DFT results

With DFT-r2SCAN, we obtain for YbAmO4 in R-3m a saturation magnetization of 0.47 T and a degree of spin polarisation at the Fermi energy of 100 %. With r²SCAN+U+rVV10, we obtain for Pb3MnBr8 in C222 a saturation magnetization of 0.14 T. Calculations on rhombohedral ZnNi₂SbO₆ in R3 with r²SCAN+U yield a saturation magnetization of 0.34 T and a degree of spin polarisation at the Fermi energy of 100 %. Calculations on FeCo5Al6 in Cmmm with DFT-r2SCAN yield a saturation magnetization of 0.011 T and a degree of spin polarisation at the Fermi energy of 1 %.